Simulation summary

Task: estimate the r2SCAN result for cubic YPd12B4 in Im-3, #204.
Answer: shortest Pd–B distance 2.11 Å and shortest Y–Pd distance 2.90 Å